Computed values

AuAlS2 (R-3m), (0001) plane strained biaxially by -1% / DFT (PBEsol) / atomic volume 18.7 Å^3/atom
Cd4Zn2S3Se3 (P3m1) / r2SCAN meta-GGA (remark: doubtful) / mean clamped-ion dielectric constant 5.942 / zero-frequency electronic refractive index (directional average) 2.438
Nb3MoS8 (R3m) / rVV10 / B0 53 GPa
CsPbBr3 (R-3c), -1.5% biaxial strain in the (0001) plane / HSE06 hybrid DFT (remark: without LO-TO splitting) / highest optical phonon frequency at Γ 157 cm^-1
B2 VRu, (111) plane strained biaxially by -2% / DFT-LDA / DOS within ~0.2 eV of EF 1.593 states/eV per atom / Fermi velocity averaged over the Fermi surface 3.057 10⁵ m/s
Sr2NiO2F2 (I4/mmm) / WC / heat of formation -2.92 eV/atom
orthorhombic RuB2, (010) plane strained biaxially by -0.5% / PBEsol+DMFT / highest long-lived on-site d-electron moment in the paramagnetic (PM) phase 0.000 Bohr magnetons / largest instantaneous d-electron local moment 1.502 Bohr magnetons / quasi-particle mass in units of the bare band mass 1.074
Y6MoO12 (R-3) / DFT-LDA / directional harmonic mean hole mass ⟨1/mh*⟩⁻¹ 2.110 m0
SnC3Si6 (Cm) / PET-OMAD-S (machine-learned potential) / B0 125 GPa
gamma-InSe / r²SCAN+D3(BJ) / atomic volume 29.6 Å^3/atom
Sn3Si4C3 (R3m) / DFT (PBEsol) / B0 90 GPa
Bi2Sb2S3Te3 (R-3m), +6.75% shear strain between [1-100] and [0001] / DFT-LDA / strain-induced change in total energy 14.87 meV per atom / shearing stress (τ) 2.535 GPa
Ti4WRu3 (P4/mmm) / DFT (PBEsol) (remark: without LO-TO splitting) / highest optical phonon frequency at Γ 364 cm^-1
ZnGeO3 (C2/c) / r2SCAN meta-GGA / mean bond length at the Zn site for 6-fold coordination 2.127 Å
CaTlInCl4 (Cm) / GW (G0W0 from HSE06) / calculated Eg 5.09 eV
CuAu2In4 (R-3m) / HSE06 hybrid DFT / heat of formation -0.18 eV/atom